GGA-PBEsol run on Ta₂NbSi₆ (C222, No. 21), (0 0 1)-oriented surface, film thickness 13.2 Å finished: work function = 4.29 eV
GGA-PBEsol run on Cd₃SSe₂ (P3̄m1, No. 164), (112̄0)-oriented surface, film thickness 3.9 Å finished: ionization energy = 5.24 eV
GGA-PBEsol run on InAl3PAs3 (Pm) finished: highest zone-centre vibration of the computed cell = 412.2 cm⁻¹
GGA-PBEsol run on Ti3AlC (Pm-3m), Hf substituting for Ti, 1 in 24 finished: density of states within about 0.4 eV of the Fermi level = 0.642 states/eV per atom
r2SCAN meta-GGA run on Hf₄CN₃ (C2/m, No. 12), (0 1 0)-oriented surface, film thickness 8.0 Å finished: work function = 3.37 eV
SevenNet-0 (machine-learned potential) run on Hf4Ni4PbSi3 (P-43m) finished: formation energy = -0.61 eV/atom
DFT-LDA run on TaNbCo₄ (F4̄3m, No. 216), Hf dopant on a Ta site, substitution level 1/4 (remark: doubtful: it includes the strain energy of another functional's geometry) finished: substitution energy = -0.45 eV
GGA-PBEsol run on InAlO3 (P63/mmc), (10-10) surface, 11.3 Å film finished: electron affinity = 4.28 eV